First-principles data

MoWSi₂C₄ (P3m1, no. 156), ordered, space group P3m1, 10% unlike pairs
functional: AM05
density of states N(E) averaged over approximately E_F ± 0.4 eV: 0.371 states/eV per atom

cubic perovskite CaCsF₃ (Pm-3m, no. 221)
functional: HSE06@PBE
calculated band-gap energy: 9.01 eV

InTe (P63/mmc), -1.2% biaxial strain in the (0001) plane
functional: PBE+D3
remark: without LO-TO splitting
highest-frequency Γ mode without LO–TO splitting: 211 cm^-1

Ge₂SbGaTe₅ (P3m1, no. 156), ε_biax = +1.5% in the (0001) plane
functional: rev-vdW-DF2
atomic volume: 28.6 Å^3/atom